Computed values

compound & symmetry & method & spontaneous polarisation [μC/cm²] & switching barrier upper bound [meV/atom] & polar well depth upper bound [meV/atom] & ideal switching field upper bound [MV/cm] & non-polar reference's energy above the crystal [meV/atom] \\
\hline
barium tin tetrafluoride & Amm2 & r²SCAN & 35.4 & 49.6 & 49.6 & 18.5 & 49.6 \\
BaTaNbS6 & P3 & r2SCAN+rVV10 & 17.6 & 18.1 & 18.1 & 10.6 & 18.1 \\